{"compound": "α-cristobalite SiO2(101) with 4.9 single silanols per nm²", "system": "band of the symmetric N-C stretch of CH3 bonded to N (mixed with the rock of CH3 bonded to N; Si-N stretch of N bonded to two C and Si; the higher in wavenumber of 2 such; one mode per cell) at the reacting site after the step O-SiMe3* + SiH(NMe2)3 → O-SiH(NMe2)2* + SiMe3(NMe2) (earlier: SiMe3(NMe2) binds at O-H and loses NMe2 as HNMe2), 1.6 nm² cell", "method": "PBEsol", "remark": "not checked against measurements; the product may have lower forms; rough, from few k-points", "integrated IR absorption intensity per cell, summed over both in-plane polarisations [km/mol]": 110}